Compound  System  Functional  Remark  Result
180° domain wall on (010) in polar orthorhombic (Pca21) ZrO2  half-unit-cell shift of the polar layers, tetragonal pattern preserved, +2% biaxial strain transverse to the polar axis  r2SCAN  not checked against measurements  σ_DW 189.2 mJ/m²; wall-migration barrier for the entire wall advancing one step, each O staying in its own cation tetrahedron 18.2 mJ/m²; polarisation change across the wall, with oxygen remaining in its cation tetrahedron 84.7 μC cm⁻²
gas-phase reaction e + Si(SiCl3)Cl2 → SiCl3⁺ + SiCl2 + 2e  -  B2GP-PLYP-D3(BJ)//ωB97X-D3(BJ)  not checked against measurements  thermochemical onset at 0 K 9.44 eV
the gas-phase dissociation MoCl(OMe)⁺ → MoCl + OCH3⁺ (rearranged)  -  ωB97M-V//ωB97X-D3(BJ)  not checked against measurements  reaction energy for dissociation at 0 K 3.23 eV
reaction Cu(CH3)* → Cu* + CH3* on Al-terminated θ-CuAl2(001)  -  harmonic transition-state theory on r2SCAN+rVV10//rev-vdW-DF2  the same calculation in rev-vdW-DF2 missed its lab check on barriers; the saddle has no imaginary mode on a rigid slab  log10 k_f(200 °C) in s⁻¹ 9.1; log10 k_f(300 °C) in s⁻¹ 9.5; log10 k_f(400 °C) in s⁻¹ 9.8